binary-encounter-Bethe (BEB) theory on G0W0 levels//ωB97X-D3(BJ) predicts that gaseous CF3CH2CF3 (name: 1,1,1,3,3,3-hexafluoropropane) (remark: this method missed its lab check) has a maximum total electron ionization cross section σ_max of 12.0 Å². a mean-field microkinetic model on rev-vdW-DF2 (worse than guessing on published processes) gives three-step thermal ALD of Mo on the Mo(110) surface with sequential Mo(CH2CHCHCH2)3, O2 and NH3 exposures (doses: 10 Pa for 2 s then 100 Pa for 10 s then 100 Pa for 10 s, with 5 s purges) (remark: this model missed its lab check; the precursor already loosens a ligand as it lands; the model has no sink for the precursor's carbon, so any that stays limits growth; saturation is unsure, as dense layers rebuild the surface; self-limited growth, with solid MoO2 favoured) a net Mo atom uptake per ALD cycle at 400 °C of 1.4 atoms/nm². HSE06+rVV10 on r²SCAN+rVV10 geometries predicts that single Re atom on freestanding 1H-MoTe2 monolayer with one Te vacancy in the top Te layer (remark: not checked against measurements; the top is a crossing of two electronic states; from below, a trap on the path costs more to leave; assumes that the spin changes freely) has an Ea for penetration of the sheet from above, from the landing site of 4.51 eV and a ΔE‡ for upward passage through the sheet, relative to the landing site on the lower face of 0.23 eV. optB86b-vdW predicts that a bilayer of GaSe-type GaInS2 (S-Ga-In-S from the bottom) on ZrS2 midway between AbC AbbA and AbC BccB stacking (site letters run upward, cations lowercase and anions uppercase, layers constrained to equal in-plane lattice constants) (remark: not checked against measurements) has an energy relative to AbC AbbA stacking of 23.54 meV per unit cell, a distance from the top atomic plane of the lower layer to the bottom atomic plane of the upper layer of 3.126 Å and an electrostatic potential difference (vacuum above minus vacuum below) of -338.8 mV. HSE06-D3(BJ)//r²SCAN+rVV10 predicts that the etch reaction CuCl(s) + C2H6(g) → Cu(C2H5)(g) + HCl(g) of bulk CuCl (space group F-43m) (remark: only r2SCAN+rVV10 has a lab check's verdict) has an overall energy of reaction per atom etched of 4.14 eV. r²SCAN on r²SCAN+rVV10 geometries predicts that an F atom (bonded to S; F-S 1.65 Å; one of 2 alike) of intact adsorbed SF4 on p(2×2)-O/Ir(111) (0.25 ML, fcc hollow) (surface concentration Γ = 0.98 nm⁻²) (remark: at best metastable, as a reacted form is lower) has a ground-state Bader charge of F of -0.66 e, a q_Bader(F) with the core hole (hole charge included) of 0.01 e and a number of electrons gained by the adsorbate on core-hole formation from Bader analysis, which overestimates the charge transfer of 0.54. HSE06-D3(BJ)//r²SCAN+rVV10 predicts that the reaction Mg* + 2 HCl(g) + 2 CH3CN(g) → Mg vacancy holding 2 H + MgCl2(CH3CN)2(g) at a top Mg atom (originally bonded to 5 O) on bare MgO(100) (1.41 nm² cell) (remark: not checked against measurements) has an overall energy of reaction per atom etched of -0.63 eV. HSE06 predicts that a pair made of a Zn substitutional and the C interstitial in diamond cubic silicon (space group Fd-3m, no. 227) (total magnetic moment 1 μB for q = -1 and 0 μB for q = -2, metastable configuration at q = -1) (remark: the same atoms are lower as another defect; such values missed their lab check) has a spectral width of the emission at T = 0 K (h⁺ capture, initial q = -2) of 0.13 eV. harmonic transition-state theory on RPBE//rev-vdW-DF2 gives the reaction Ru(C2H5)Cp(CO)2* → Ru(C2H5)Cp(CO)* + CO* on Ru(10-15) precovered with 8.9 O per nm² (slab cell with a surface area of 1.69 nm²) (remark: the layer has a lower arrangement that the search missed; the barrier may be too high, as the path starts above the reactants' lowest state; the layer rearranges into a higher form than its reference, and a lower one may exist; the search may have missed a lower arrangement of the layer; may be too fast, as any rise to the separated fragments isn't counted) a log10 of the reactive sticking probability at 300 °C, assuming no blocking by the layer of -11.7. r²SCAN+rVV10 predicts that polar orthorhombic (Pca21) ZrO2 with Ca on 6.25% of the cation sites and compensating vacancies on 3.12% of the O sites ((001) film at 0% biaxial strain, one quasi-random Zr30Ca2O62 cell, lowest unconstrained path found for polarization reversal in 32 formula units) (remark: the polar phase is strongly distorted) has a volume per cation at the transition state of 34.22 Å3 and a calculated bandgap energy (at the transition state) of 3.76 eV. r2SCAN gives Zr solute atom at the [1-10]-axis Σ11 symmetric tilt CSL boundary on the (113) plane of fcc Rh (Γ = 1/0.84 atoms/nm²) (remark: not checked against measurements) a surface segregation energy from a substitutional site in bulk Rh, solute left at its as-cleaved site (negative if bound) of -0.31 eV. DD-PBE0 on HSE06 geometries predicts that a pair made of Sc replacing Hf and W replacing Hf in monoclinic hafnium oxide (charge +2, spin 1/2, about C1 symmetry, nucleus: O with 3 Hf at 2.03 to 2.16 Å, 2.75 Å from the atom with the most spin) has an a_iso(¹⁷O) of -8.92 MHz, a ¹⁷O dipolar hyperfine coupling T (A∥ = a_iso + 2T) of -10.8 MHz, a ¹⁷O CQ of -1.34 MHz and a ∫(ρ↑ − ρ↓) dV over the atom's Voronoi cell of 0.062 electrons. r²SCAN on r²SCAN+rVV10 geometries gives an N atom (in C4H12N2Sb; bonded to 2 C and Sb; accepting an H bond from O; one of 2 alike) of the adsorbed product of the step O-H* + Sb(NMe2)3 → O-Sb(NMe2)2* + HNMe2 on hydroxyl-covered (0001) face of alpha-Al2O3 bearing 15.3 bridged OH groups per square nanometre (surface concentration Γ = 0.73 nm⁻²) (remark: the product may have lower forms) a ground-state Bader charge of N of -1.28 e and a range of initial-state N 1s core-level shifts among like atoms (max − min) of 0.11 eV. r2SCAN gives an O atom (bonded to 4 Zn; 2.74 Å from the defect) at interstitial H (charge -1; as a hydroxyl; nearest metals Zn at 2.4 Å, Zn at 2.4 Å, Zn at 2.4 Å, Zn at 2.7 Å and Ga at 2.9 Å) in amorphous Ga-Zn-O with Ga:Zn = 1:2 (remark: not checked against measurements; a learned potential made the glass; it may ionize in a larger cell; metals trap two of the electrons, and in HSE06 such forms are almost never as stable as charge +1; includes a lasting rearrangement of the glass; without the cell's charged background, about 0.2 eV higher per unit of positive charge; with the core hole its sign may differ) an initial-state O 1s binding energy relative to the average for oxygen in the defect-free film of -0.76 eV and an initial-state O 1s core-level shift (CLS) from the same atom's binding energy in the pristine structure of 0.04 eV. HSE06 predicts that Au replacing Ga in zincblende gallium arsenide (space group F-43m, no. 216) (+1 charge state, S = 3/2, near-C3v symmetry) (remark: the ground state is unsure) has a N↑ − N↓ summed over all As atoms of 2.21 electrons, a N↑ − N↓ summed over all Au atoms of 0.44 electrons and a N↑ − N↓ summed over all Ga atoms of 0.35 electrons. r2SCAN gives a free-standing 0.62 nm thick (110) film of CoSi (space group P213) (12 atomic layers, both faces Si-terminated and cut 0.58 Å above the next Co/Si layer, with 3.7 Cl atoms/nm² adsorbed in an ordered layer on the top face, 300 K, current along [1-10]) (remark: not checked against measurements; magnetic here, unlike the bulk, perhaps spuriously; functionals differ widely on its moments; very sensitive to the Fermi level) a ballistic conductance per width G/W at -0.2 eV relative to the Fermi level of 1.73 G₀/nm, a ballistic conductance per width G/W at -0.1 eV relative to the Fermi level of 1.09 G₀/nm, a ballistic conductance per width G/W at +0.1 eV relative to the Fermi level of 1.09 G₀/nm and a ballistic conductance per width G/W at +0.2 eV relative to the Fermi level of 1.85 G₀/nm. HSE06 on r²SCAN+rVV10 geometries predicts that La-substituted m-phase HfO2 (P21/c) with a La cation fraction of 6.25% and a compensating O-vacancy fraction of 1.56% (epitaxially strained to the (001) plane of the polar phase at +3% biaxial strain, in its own lowest-energy orientation, single Hf30La2O63 SQS) (remark: not checked against measurements) has a HOMO energy relative to the polar Pca2_1 film, anion-aligned of 0.07 eV and an E_CBM − E_CBM(polar Pca21 film), aligned at the anions of 0.18 eV. LAK on r²SCAN geometries gives an O atom (bonded to 3 In; 3.08 Å from the defect) at an O vacancy (charge 0; the missing O was bonded to 2 In and 1 Ga; nearest metals In at 1.7 Å, Ga at 1.8 Å, In at 2.6 Å, Zn at 3.7 Å and Ga at 3.8 Å) in a-In–Ga–Zn–O with cation ratio In:Ga:Zn = 10:1:1 (remark: such values missed their lab check; a learned potential made the glass) a ¹⁷O NMR quadrupolar coupling parameter C_Q of 4.99 MHz. ωB97X-D3(BJ) predicts that the formation of Al(GeH3)(CH3)2 from AlH(CH3)2 and GeH2 via gas-phase insertion has a Hirshfeld partial charge on Al in the reaction product of 0.51 e and a Hirshfeld partial charge on Ge in the reaction product of 0.06 e. PBE0-D3(BJ) on r²SCAN+rVV10 geometries gives one N2 molecule in amorphous SiOₓ with x = 1.75 (modelled as Si40O70) (at one cell's bottleneck, in a ring of 7 Si and 7 O atoms, centred 1.96 Å from the nearest atom of the undisturbed glass, closest contact N to O 2.54 Å) (remark: not checked against measurements; the glass is a bond-switching model) a permeation activation energy EP (maximum along the most favorable pathway through the glass, measured from the free gas) of 1.08 eV and a diffusion energy barrier ΔE_diff (top of the easiest pathway through the glass, with the lowest-energy site as zero) of 1.40 eV. LC-ωPBE-D3(BJ)/SMD//B3LYP-D4 gives Si–Ge bond oxidation by aqueous H2O2/HF in the SiH(GeH3)(OH)-GeH3 cluster model of SiGe (3 more explicit waters, c(etchant) = 1 mol/L, etchant preassembled, oxidation in multiple steps) (remark: this method missed its lab check; the change with temperature is unreliable; ωB97M-V's barriers for Ge and SiGe are far above those from measured etch rates) a log10(k_Eyring/s⁻¹) per bond at 80 °C with 1 mol/L pre-associated etchant of -4.2. HSE06 ΔSCF on r²SCAN+rVV10 geometries gives a C atom (in C4H10GaO3; bonded to 2 H, C and Ga) of the adsorbed product of the step O-GaEt2* + O3 → O-GaEt(OOOEt)* (earlier: GaEt3 binds at O-H and loses Et as C2H6) on α-cristobalite SiO2(101) slab with single (Q3) silanols at a coverage of 4.9 nm⁻² (surface concentration Γ = 0.61 nm⁻²) (remark: its lab check passed, but had no case like this; the product may have lower forms) an EB(C 1s) (adsorbate-free surface E_vac = 0, calibrated to one experimental line) of 289.87 eV. r²SCAN + harmonic transition-state theory predicts that Ar_{i} migration in TiAlN2 (space group I41/amd, no. 141) (Ar replacing N at rest, the N atom expelled, D along [001] (slowest direction)) (remark: not checked against measurements; the small cell strains the interstitial, raising its energy; the small cell strains the saddle, raising its energy; most of the impurity would be trapped at vacancies, so a measured diffusivity would be lower) has a log₁₀ D (D in m²/s) at 100 °C of -40.2, a log₁₀ D (D in m²/s) at 400 °C of -25.1, a log₁₀ D (D in m²/s) at 800 °C of -18.2, an Arrhenius activation energy Ea of diffusion at 400 °C of 2.49 eV and a common logarithm of the diffusion frequency factor D₀ in m²/s at 400 °C of -6.4. r2SCAN gives Ru-site Mg at the commensurate RuAl(110)/TiN(111) heterointerface, Ti-terminated on the TiN side (substituting for Ru 3.3 Å from the interface plane, one solute atom per 1.64 nm², matched at 13:21 surface cells, rotated by 11.3°, TiN strained by 1.7% and -1.2%) (remark: not checked against measurements; an idealized interface, with no sites tried inside the TiN) an E_seg relative to a substitutional site in bulk RuAl (negative if bound) of 0.02 eV.